Simulation summary

compound; case; method; remark; reactive adsorption energy relative to the gas-phase molecule (negative = exothermic) [eV]
TaCl5 adsorbed on bare bixbyite In2O3(111); coverage 0.56 per nm², reacted: split into TaCl4 (on In and O) and Cl (on In), 1 Ta-Cl bond opened; ωB97M-V//r²SCAN+rVV10; "not checked against measurements; other products may be lower"; -4.18
GaN(10-10) with one OH on each top Ga and one H on each top N, with adsorbed CO; coverage 1.01 per nm², reacted: CHO2 (with OH from the surface, on Ga); RPBE-D3//r²SCAN+rVV10; "not checked against measurements; other products may be lower"; -0.19
SiHMe3 adsorbed on bare β-Si3N4(0001); coverage 0.67 per nm², reacted: split into SiC2H7 (on N and Si) and CH3 (on Si), 1 Si-C bond opened; ωB97M-V//r²SCAN+rVV10; "not checked against measurements; the surface is metastable, as it has a lower form; other products may be lower"; -4.43
SiMe4 adsorbed on chlorinated rutile TiO2(110), with 2.6 terminal Cl and 2.6 bridging Cl per nm²; coverage 0.87 per nm², reacted: split into SiC2H6 (on Cl and O) and C2H6 (unbound), 2 Si-C bonds opened and 1 C-C bond formed; rev-vdW-DF2//r²SCAN+rVV10; "not checked against measurements; depends on the slab's thickness; other products may be lower"; -1.29
SiH2(NEt2)2 adsorbed on bare TiN(111), ending in Ti; coverage 0.68 per nm², reacted: split into SiC8H20N2 (on Ti) and 2 × H (on Ti), 2 Si-H and 1 C-H bonds opened and 1 Si-H bond formed; vdW-DF2; "the same calculation in r2SCAN+rVV10 missed its lab check; other products may be lower"; -4.67
hydroxylated wurtzite ZnO(0001) (5.6 bridging OH per nm²) with adsorbed Cl2; coverage 0.92 per nm², reacted: split into Cl (on Zn) and Cl (on O and Zn), 1 Cl-Cl bond opened; RPBE-D3//r²SCAN+rVV10; "not checked against measurements; the slab has an unscreened polarization field; other products may be lower"; -2.04
HBr(ads) on bare monoclinic-phase WO3(001); coverage 0.92 per nm², reacted: split into Br (on W) and H (on O), 1 Br-H bond opened; RPBE-D3//r²SCAN+rVV10; "not checked against measurements; other products may be lower"; -0.16
hydroxylated β-Ga2O3(010) (5.8 terminal + 5.8 bridging OH per nm²) with adsorbed SiHCl3; coverage 0.73 per nm², reacted: split into SiHCl2 (on O) and Cl (on Ga), 1 Si-Cl bond opened; r²SCAN+rVV10; "not checked against measurements; other products may be lower"; -1.58
N2H4 on an otherwise clean Ti(0001) surface; coverage 0.84 per nm², reacted: split into 2 × NH2 (on Ti), 1 N-N bond opened; vdW-DF2; "the same calculation in r2SCAN+rVV10 missed its lab check; other products may be lower"; -5.08
SiMe3Cl adsorbed on bare rutile GeO2(110); coverage 0.93 per nm², reacted: split into SiC3H9 (on O) and Cl (on Ge), 1 Si-Cl bond opened; rev-vdW-DF2//r²SCAN+rVV10; "not checked against measurements; depends on the slab's thickness; other products may be lower"; -1.64
SiH2Cl2 adsorbed on Pt(111), with a quarter layer of O in fcc hollows (2×2); coverage 0.94 per nm², reacted: split into SiCl2 (on O and Pt), H (on Pt) and OH (with O from the surface, unbound), 2 Si-H bonds opened; r²SCAN+rVV10; "not checked against measurements; other products may be lower"; -3.93
Cl2 on an otherwise clean Ni(111) surface; coverage 1.20 per nm², reacted: split into 2 × Cl (on Ni), 1 Cl-Cl bond opened; rev-vdW-DF2; the same calculation in r2SCAN+rVV10 missed its lab check; -4.42